DFT results

RuIr₅ (Cmmm) by r2SCAN → states at the Fermi level per eV per atom of its element (Ru 4d) 0.90, states at the Fermi level per eV per atom of its element (Ir 5d) 0.68